DFT results

We ran r2SCAN on the (100) facet of Au1 Cu1 Zr1 (space group I4mm, no. 107) (thickness t = 8.5 Å) and found that its mean distance to the nearest neighbour is 2.716 Å, its distance between the film's outermost nuclei is 6.728 Å and its shortest distance between two atoms is 2.658 Å.
When the (110) facet of In1 Ru1 Sc2 (space group P4/mmm, no. 123) (thickness t = 4.6 Å) is calculated with r2SCAN, the mean distance to the nearest neighbour is 2.746 Å, the distance between the film's outermost nuclei is 2.336 Å and the shortest distance between two atoms is 2.620 Å.